Computed values

formula & symmetry & case & method & remark & result & observed \\
\hline
CrN₂Re₃ & Amm2, No. 38 & compare: mixture & LDA & - & volume V calculated within the local density approximation (LDA) 10.54 Å³/atom; E_f (LDA) -0.447 eV/atom; largest atomic magnetic moment in the local density approximation 0.00 Bohr magnetons & - \\
Gd₂Ni₂O₇ & Fd3̄m, No. 227 & - & r2SCAN & the magnetic order is undecided & magnetic moment 0.00 μB/atom & - \\
SnAs2O7 & C2 & - & r2SCAN, harmonic & - & lowest zone-center optical phonon frequency from r2SCAN (imaginary modes shown as negative) 94 cm^-1; largest vibrational wavenumber at the Brillouin-zone centre (r2SCAN, LO shift omitted) 961 cm^-1; lowest phonon frequency at cell-doubling wave vectors from r2SCAN (negative values denote imaginary modes) 46 cm^-1; largest imaginary phonon frequency (r2SCAN, given as negative, 0 if none) 0 cm^-1; max. phonon freq. (r2SCAN) 1015 cm^-1; avg. phonon freq. (DFT, r2SCAN) 419 cm^-1 & - \\
B₄La₂O₉ & P1̄, No. 2 & - & HSE06 & - & theoretical min. direct gap 6.97 eV & - \\
Be₂MgS₃ & Cmc2₁, No. 36 & - & HSE06 & - & E_f -1.29 eV/atom & - \\
Ba₅BiNi₂ & I4/mcm, No. 140 & (100) surface & r2SCAN & - & surface formation energy 0.32 J/m² & - \\
AsCaGe₁₆Mg₁₅N₃₁ & P1, No. 1 & - & r2SCAN & - & energy above the lowest-energy combination of other phases 40 meV/atom; cohesive energy (E_coh) 4.46 eV/atom & - \\
C₂HfTi & R3̄m, No. 166 & (101̄4) surface & RPBE & - & DFT (RPBE) adsorption energy for N* -0.06 eV & - \\
LaSbTe & P4/nmm, No. 129 & - & r2SCAN+D4 & - & E_f -1.49 eV/atom & - \\
AsO₄Ta & P2₁/c, No. 14 & - & r2SCAN & - & E_f -2.33 eV/atom & - \\
chalcopyrite AgAlS₂ & - & Mg substitutional on Al & r2SCAN, against HSE06's band edges & - & donor energy level below the bottom of the conduction band 2.99 eV; acceptor level above the VBM 0.26 eV; ionisation energy of the defect's deepest level with respect to the closer band edge 0.26 eV & - \\
SrLuGa3S7 & P31c & (10-10) surface & r2SCAN+rVV10 & - & IP 6.31 eV & - \\
RbTlCa2Re2O10 & P4/nmm & - & r2SCAN & - & K0 35 GPa & - \\
B₂GeTa₄W & I4/mcm, No. 140 & - & r2SCAN & - & V/N 13.9 Å³/atom & - \\
S₄W & C2/c, No. 15 & neutral W-site vacancy, under tungsten-rich conditions & r2SCAN+rVV10 & - & formation enthalpy 2.69 eV & - \\
C₈O₁₅S & P1, No. 1 & - & r2SCAN+rVV10 & - & magnetic moment 0.00 μB/atom & - \\
NiTeSe & Pmn21 & (001) surface & r2SCAN+D4 & - & surface formation energy 0.50 J/m² & - \\
As₂Cu₂Zr & Pnma, No. 62 & - & r2SCAN+rVV10 & - & D_calc 7.39 g cm⁻³; energy above the lowest-energy combination of other phases 122 meV/atom; cohesive energy (E_coh) 4.54 eV/atom; DOS at the Fermi level 0.09 per eV per atom & - \\
hexagonal O₃Y₂ & P3̄m1, No. 164 & (0001) surface & HSE06, as a correction to r2SCAN & - & HSE06 electron affinity 1.39 eV; ionization energy (HSE06) 7.13 eV & O3Y2 (Ia-3): electron affinity = 1.84 eV \\
BaCuGe & P2₁3, No. 198 & (100) surface & r2SCAN+rVV10 & - & vacuum work function 2.97 eV & - \\
CdZn2Se3 & Cc & - & a fit to the RPA's screening (on r2SCAN's bands) & - & screening wavenumber 1.21 Å⁻¹ & - \\
Ti4Mo2Tc3 & P-3m1 & - & r2SCAN & - & average vacancy-set energy 2.75 eV & - \\
AsInTe₂Zn₂ & Imm2, No. 44 & (010) surface & r2SCAN+rVV10 & - & IP 5.22 eV & - \\
AtLiMg₂₆Se₂₆ & F4̄3m, No. 216 & - & HSEsol & - & D_calc 3.41 g cm⁻³; energy above the lowest-energy combination of other phases 53 meV/atom & - \\